crystal; symmetry; system; method; remark; energy of substitution [eV]
MgZrNi2Bi2; Fdd2; Nb_Zr center, 1/4 substitution; PET-MAD-S 1.6+D3(BJ) (machine-learned potential); -; 1.95
LuTaO4; P2/c; Ir substituting for Lu, 1 in 4; PBEsol; -; 8.99
CuInGe2O6; R3; Cd_Cu center, 1/4 substitution; BLYP; doubtful: it includes the strain energy of another functional's geometry; -1.53
Fe3PtNi4; I4/mmm; Ga_Pt center, 1/4 substitution; LDA; doubtful: it includes the strain energy of another functional's geometry; -0.51